Sn2Pd4Cs3 (space group Fmmm) by r2SCAN+rVV10 -> theoretical density 4.85 g/cc, signed distance to the hull of all other phases (positive above) 95 meV atom⁻¹, atomisation energy per atom 3.29 eV/atom, D(E_F) 0.55 per eV per atom
V2Ti3Si3 (space group P6_3/mcm) by DFT (PBEsol) -> theoretical density 4.89 g/cc, signed distance to the hull of all other phases (positive above) -29 meV atom⁻¹, D(E_F) 0.81 per eV per atom
TaHf2ScC4 (space group P4/mmm) by r2SCAN meta-GGA -> theoretical density 10.82 g/cc, signed distance to the hull of all other phases (positive above) 74 meV atom⁻¹, atomisation energy per atom 7.78 eV/atom, D(E_F) 0.17 per eV per atom
GeMoS2Cl4 (space group P312) by r2SCAN+rVV10 -> theoretical density 2.89 g/cc, signed distance to the hull of all other phases (positive above) 21 meV atom⁻¹, atomisation energy per atom 3.76 eV/atom
Cd8MgTeS8 (space group P-31m) by r2SCAN meta-GGA -> theoretical density 5.78 g/cc, signed distance to the hull of all other phases (positive above) 114 meV atom⁻¹, atomisation energy per atom 2.78 eV/atom
gallium molybdate (space group R-3) by r2SCAN meta-GGA -> theoretical density 3.68 g/cc, signed distance to the hull of all other phases (positive above) -3 meV atom⁻¹, atomisation energy per atom 5.38 eV/atom
CsScHf3N5 (space group C2/m) by r2SCAN+rVV10 -> theoretical density 7.22 g/cc, signed distance to the hull of all other phases (positive above) 11 meV atom⁻¹, atomisation energy per atom 6.72 eV/atom, D(E_F) 0.14 per eV per atom
Zn2PN3 (space group Cmc2_1) by r2SCAN meta-GGA -> theoretical density 5.39 g/cc, signed distance to the hull of all other phases (positive above) -202 meV atom⁻¹, atomisation energy per atom 3.98 eV/atom
TaCuAg2Te4 (space group P-42m) by r2SCAN meta-GGA -> theoretical density 6.51 g/cc, signed distance to the hull of all other phases (positive above) -6 meV atom⁻¹, atomisation energy per atom 3.62 eV/atom
SnOs2Sc4Ba2Ge (space group P4/nmm) by r2SCAN meta-GGA -> theoretical density 6.81 g/cc, signed distance to the hull of all other phases (positive above) 50 meV atom⁻¹, atomisation energy per atom 4.99 eV/atom, D(E_F) 0.45 per eV per atom
CuPS2 (space group C2/c) by r2SCAN+rVV10 -> theoretical density 3.52 g/cc, signed distance to the hull of all other phases (positive above) 7 meV atom⁻¹, atomisation energy per atom 3.76 eV/atom
Fe7Co12Si5 (space group C2/m) by r2SCAN meta-GGA -> theoretical density 7.74 g/cc, signed distance to the hull of all other phases (positive above) 7 meV atom⁻¹, atomisation energy per atom 5.07 eV/atom, D(E_F) 0.21 per eV per atom
monoclinic Gd2O3 (space group C2/m) by r2SCAN+rVV10 -> theoretical density 8.41 g/cc, signed distance to the hull of all other phases (positive above) 8 meV atom⁻¹, atomisation energy per atom 7.18 eV/atom [measured: density = 8.298 g/cm³ (monoclinic)]
AlGeTe (space group P-3m1) by r2SCAN+D4 -> theoretical density 4.43 g/cc, signed distance to the hull of all other phases (positive above) 22 meV atom⁻¹
Ga4SbAs3 (space group I-42m) by r2SCAN+rVV10 -> theoretical density 5.43 g/cc, atomisation energy per atom 3.38 eV/atom
Al8SnO14 (space group C2/m) by r2SCAN meta-GGA -> theoretical density 4.04 g/cc, signed distance to the hull of all other phases (positive above) 96 meV atom⁻¹, atomisation energy per atom 6.15 eV/atom
Pt14Te13 (space group R3) by r2SCAN+rVV10 -> theoretical density 11.50 g/cc, atomisation energy per atom 4.67 eV/atom, D(E_F) 0.47 per eV per atom
Ag3Cl4 (space group R-3m) by r2SCAN+rVV10 -> theoretical density 5.03 g/cc, atomisation energy per atom 2.72 eV/atom, D(E_F) 0.962 per eV per atom
MnFe2VSbP6O24 (space group R3) by r2SCAN+U -> theoretical density 3.45 g/cc, signed distance to the hull of all other phases (positive above) 11 meV atom⁻¹
Bi2Pt2Ir3Sb4 (space group P-3m1) by r2SCAN+D4 -> theoretical density 13.07 g/cc, signed distance to the hull of all other phases (positive above) 54 meV atom⁻¹, D(E_F) 0.39 per eV per atom
ZnPt2Li (space group Fm-3m) by r2SCAN meta-GGA -> theoretical density 14.39 g/cc, signed distance to the hull of all other phases (positive above) 7 meV atom⁻¹, atomisation energy per atom 4.24 eV/atom, D(E_F) 0.28 per eV per atom
Co2MoO7Te (space group R3) by r2SCAN+U+rVV10 -> theoretical density 4.70 g/cc, signed distance to the hull of all other phases (positive above) 41 meV atom⁻¹
Ga4(OH)8Cl3F (space group P1) by r2SCAN meta-GGA -> theoretical density 3.25 g/cc, signed distance to the hull of all other phases (positive above) 36 meV atom⁻¹, atomisation energy per atom 3.87 eV/atom
TiCuBi (space group P4/nmm) by r2SCAN meta-GGA -> theoretical density 9.20 g/cc, signed distance to the hull of all other phases (positive above) 272 meV atom⁻¹, atomisation energy per atom 3.51 eV/atom, D(E_F) 0.63 per eV per atom